{"compound": "Cu1 O2 Pd1", "space_group": "P2/m, no. 10", "system": "start: r²SCAN+U", "method": "spin-polarised G0W0 from r2SCAN+U (with r2SCAN+U's spin-orbit coupling added)", "lowest unoccupied d level relative to the conduction band minimum from G₀W₀ on top of r²SCAN+U including spin-orbit coupling [eV]": 0.00}
{"compound": "Ni4CoGeO8", "space_group": "F-43m", "system": "start: r²SCAN+U", "method": "spin-polarised G0W0 from r2SCAN+U (with r2SCAN+U's spin-orbit coupling added)", "lowest unoccupied d level relative to the conduction band minimum from G₀W₀ on top of r²SCAN+U including spin-orbit coupling [eV]": 0.00}
{"compound": "O6 Ta2 V1", "space_group": "P4_2/mnm, no. 136", "system": "start: r²SCAN+U", "method": "spin-polarised G0W0 from r2SCAN+U (with r2SCAN+U's spin-orbit coupling added)", "lowest unoccupied d level relative to the conduction band minimum from G₀W₀ on top of r²SCAN+U including spin-orbit coupling [eV]": 0.00}